First-principles data

Task: estimate the DFT (r2SCAN) result for a (100)-oriented surface of LaRu2As2 (space group No. 139) (4.2 Å slab).
Answer: DOS near E_F (about ±0.2 eV) 0.801 states/eV per atom

Task: estimate the DFT (r2SCAN) result for CaMg3F8 (space group Pm-3m).
Answer: D_calc 3.404 g/cc, mean nearest-neighbour distance 2.173 angstrom, cell parameter a 5.056 angstrom, mean bond length at the Ca site for 8-fold coordination 2.267 angstrom and mean bond length at the Mg site for 8-fold coordination 2.165 angstrom

Q: What does DFT (PBE) give for a (0001)-oriented surface of Ru3Ga (space group No. 194) (6.5 Å slab)?
A: The DOS near E_F (about ±0.2 eV) is 1.270 states/eV per atom.

Task: estimate the r2SCAN+rVV10 result for Sc4GeTe7 (space group No. 164).
Answer: cell parameter a 4.146 angstrom and lattice constant c 23.86 angstrom